{"compound": "gas-phase reaction of Rh(C₂H₄)(acac) with GeH₄ to give RhH(C₂H₄)(GeH₃)(acac)", "system": "acac: acetylacetonate", "method": "ωB97X-D3(BJ)", "remark": "the bond is only partly broken in the product", "Hirshfeld charge on the Rh in the product [e]": 0.29}
{"compound": "MoOCl₄ adsorbed at the bare (1̄11) face of monoclinic ZrO₂", "system": "molecular adsorption, coverage 0.75 nm⁻²", "method": "r2SCAN+rVV10", "remark": "partly dissociated, with a bond stretched by over 18%", "deformation energy of the surface [eV]": 2.09, "deformation energy of the adsorbate [eV]": 2.65, "interaction energy of the deformed adsorbate and surface [eV]": -7.78, "nonlocal dispersion term of the adsorption energy [eV]": -0.57, "zero-point energy change on adsorption [eV]": 0.03, "highest harmonic wavenumber of the adsorbate [cm-1]": 1017}
{"compound": "ordered Hf₀.₅Zr₀.₅O₂", "space_group": "P1̄", "system": "point defect Taᵢ, ordered phase of the alloy", "method": "hybrid DFT (HSE06)", "distance from the Ta atom to its nearest neighbour, O (charge -1) [Å]": 2.07}
{"compound": "molybdenum (Mo)", "space_group": "Im3̄m", "system": "ordered substitutional alloy with Mn occupying 1/16 of the Mo sites, Mo₁₅Mn cell in Pm-3m, no net charge, uniaxial-stress tension in [100], other stress components zero", "method": "DFT (r2SCAN)", "volume change (at 13.4% tensile strain) [%]": 5.2, "volume change (at 15% tensile strain) [%]": 5.4, "volume change (at 17.5% tensile strain) [%]": 5.3}
{"compound": "β-Si₃N₄(0001) at a coverage of 6.0 F nm⁻² plus 6.0 NH nm⁻²", "system": "ligand transfer F* + SOCl2 → Cl* + SOFCl, which hands Cl to a top Si atom (originally bonded to 3 N and 1 F), A = 1.50 nm² per surface cell", "method": "r2SCAN+rVV10", "length of the new Cl-Si bond in the product [Å]": 2.07}
{"compound": "otherwise hydrogen-covered (110) surface of silicon", "system": "reaction SnH3* + H* → SnH2* + H2(g) (elimination from an adsorbed fragment; the group's H leaves with the other site's H) at two bonded surface atoms (Si-SnH3 and Si-H), lateral cell size 1.25 nm²", "method": "r2SCAN+rVV10", "H-H distance at the transition state (a bond that the reaction forms) [Å]": 0.80, "Sn-H distance at the transition state (a bond that the reaction breaks) [Å]": 2.38, "Si-H distance at the transition state (a bond that the reaction breaks) [Å]": 2.30}
{"compound": "3C-SiC", "space_group": "F-43m", "system": "interstitial N, neutral, 1 unpaired electron", "method": "r2SCAN + T-matrix", "remark": "not checked against measurements; leaves out scattering by the defect's spin or reorientation", "lowest resonant phonon-scattering frequency (sharp or broad, from the scattering phase shifts) [THz]": 4.9}
{"compound": "the reaction CHCHCCH* → CHCCHC* + H* on Ir(100)", "method": "optB88-vdW//rev-vdW-DF2", "remark": "the same calculation in rev-vdW-DF2 missed its lab check", "activation barrier from the adsorbed reactant [eV]": 0.90}
{"compound": "CH₂CHCH₂-precovered Rh(211) (2.8 CH₂CHCH₂ per nm²) with adsorbed NH₂", "system": "lateral cell area: 1.07 nm²", "method": "rev-vdW-DF2", "remark": "this method missed its lab check on clean surfaces", "formation energy (against NH3(g) and H2(g)) [eV]": -0.51, "change in adsorption energy from the clean surface (positive if weaker) [eV]": 0.48}
{"compound": "pyridine adsorbed on Ge(110), with one H on each top Ge atom", "system": "coverage 0.74 per nm², intact", "method": "r2SCAN+rVV10", "remark": "not checked against measurements", "adsorption energy (negative if bound) [eV]": -0.36}
{"compound": "SiO₂ (amorphous, surface OH: 4.1 nm⁻²)", "system": "band of the Hf-O stretch of O bonded to C and Hf (mixed with the O-C stretch of CH3 bonded to O; one mode per cell) at the reacting site after the step O-H* + O-Hf(OMe)3* → (O)2Hf(OMe)2* + MeOH (earlier: Hf(OMe)4 monomer binds at O-H and loses OMe as MeOH), A_cell = 1.5 nm²", "method": "DFT-PBEsol", "remark": "not checked against measurements; one small patch, and a learned potential made the glass; the product may have lower forms; rough, from few k-points", "infrared intensity (per cell, summed over both in-plane directions) [km/mol]": 2.1}
{"compound": "fluorine interstitial in the subsurface region of ScSi(010) (Sc-terminated)", "system": "c < a < b setting, F coverage 1.7 nm⁻², lowest-energy site at depth ≤ 2.15 Å", "method": "r2SCAN+rVV10 on rescaled rev-vdW-DF2 geometries", "remark": "the same calculation in rev-vdW-DF2 missed its lab check on pure metals; run without spin, though it may be magnetic; metastable, as a structure with a displaced host atom lies lower", "absorption energy (F taken from gaseous HF minus ½ H2, negative if exothermic) [eV]": 1.04, "energy relative to F on the surface [eV]": 3.49}